[r2SCAN+rVV10] bare m-ZrO2(-111) surface, surface Zr atom (bonded to 6 O, and to O of the adsorbate; 1.3 Å below the adsorbate-free surface's top heavy atom) beside intact adsorbed EtCOOH, adsorbed at an areal density of 0.75/nm² (remark: at best metastable, as a reacted form is lower; a bond of the surface opens): smallest bond length d(Zr–O) = 2.04 Å, maximum Zr–O bond length = 2.21 Å, surface–adsorbate Zr–O bond length = 2.24 Å